crystal & case & method & remark & result \\
\hline
missing O atom near the interface of amorphous SiO₂ with amorphous InGaZnO₄, atomistic model 2 & 0.4 Å into the amorphous SiO2 from interface 1, at a site bonded to 2 In + 1 Si & DFT-HSE06 & one site in one model; a metastable level; includes a wider rearrangement of the stack; this method missed its lab check & (+2/+1) charge transition level above the a-InGaZnO₄ VBM 1.72 eV; trap depth below the conduction band of amorphous InGaZnO₄, +2/+1 transition 0.91 eV; (+2/+1) charge transition level above the a-SiO₂ VBM 3.16 eV; trap depth below the conduction band of amorphous SiO₂, +2/+1 transition 4.31 eV; (+1/0) charge transition level above the a-InGaZnO₄ VBM 1.39 eV; trap depth below the conduction band of amorphous InGaZnO₄, +1/0 transition 1.24 eV \\
O vacancy with added N near the amorphous Al₂O₃/amorphous InGaZnO₄ interface & 0.4 Å into the amorphous Al2O3 from interface 2 & DFT-HSE06 & one site in one model; a metastable level; includes a wider rearrangement of the stack; an unsure charge correction; this method missed its lab check & (+4/+3) charge transition level above the a-InGaZnO₄ VBM 2.22 eV \\
interstitial H atom in the vicinity of the a-HfO₂/a-InGaZnO₄ interface & 1.3 Å into the amorphous HfO2 from interface 1, bonded to 1 O at charge +1, bonded to 2 Hf at charge -1 & DFT-r2SCAN & one site in one model; one charge is only metastable; includes a wider rearrangement of the stack; its depth differs with its charge; the same calculation in HSE06 missed its lab check & (+1/-1) charge transition level above the a-InGaZnO₄ VBM 2.83 eV \\